rhombohedral RuMgAs2 (R3m, rhombohedral) by PET-OMAD-S (machine-learned potential) => lowest optical phonon at the zone centre (negative if imaginary) 19.00 cm⁻¹
orthorhombic cadmium diphosphide by GGA-PBEsol => hole mass (harmonic mean over directions) 0.535 m_e